First-principles data

Q: What does GW (G₀W₀@LDA) give for 2H-WSe2 (space group P63/mmc)?
A: The calculated smallest direct gap is 1.956 eV.
As measured, it has a smallest direct gap of 1.73 eV (2H).